DFT results

We ran r2SCAN+D3(BJ) on monoclinic GeS2 (P2_1/c) and found that its bulk modulus is 17 GPa. As measured, GeS2 (amorphous) has a bulk modulus of 13.5 GPa. We ran TM on 1T-NbS2 and found that its density of states within about 0.4 eV of the Fermi level is 0.541 states/eV per atom. We ran r2SCAN on rhombohedral Ni4Zn(10-11) surface (R-3m) (4.3 Å slab) and found that its surface energy is 2.10 J/m2. We ran optB88-vdW on triclinic CsRbHg3Sn2S8 (P1) and found that its formation energy is -0.65 eV/atom. We ran HSE06 on the (100) surface of HfTa2Ge2 (P4/mbm) (13.9 Å film) and found that its density of states within about 0.2 eV of the Fermi level is 0.409 states/eV per atom. We ran PBEsol on trigonal Mg2B (P-3m1) (remark: without LO-TO splitting) and found that its highest zone-center phonon is 720 cm-1. When tetragonal ordered BaIn2.5AlGa0.5 (P-4m2) is calculated with WC (remark: doubtful: it includes the strain energy of another functional's geometry), the formation energy is -0.40 eV/atom. When vanadium replacing tungsten in tetragonal Al2WO6 (P4_2/mnm) (1-in-4 replacement) is calculated with BEEF-vdW (remark: doubtful: it includes the strain energy of another functional's geometry), the substitution energy is 1.61 eV. When a Se_{At} center (site 2 of 3) in rhombohedral ordered K0.8Na0.2At (R-3m) (1-in-15 replacement) is calculated with HSE06, the calculated widest gap near the Fermi level is 2.049 eV, the calculated gap between filled and empty levels is 1.511 eV, the net spin moment of the cell is 1 μB and the largest spin moment on one atom is 0.837 μB. When monoclinic Au3GaSn(010) surface (P2_1/m) (8.4 Å slab) is calculated with AM05, the work function is 4.45 eV. We ran r2SCAN+D3(BJ) on I substituting for Se in 2H-NbSe2 (P63/mmc) (1 in 16) and found that its substitution energy is -0.24 eV. When tetragonal HgZn2SSe2 (I-4m2) is calculated with HSE12, the calculated widest gap near the Fermi level is 1.709 eV and the calculated gap between filled and empty levels is 1.709 eV.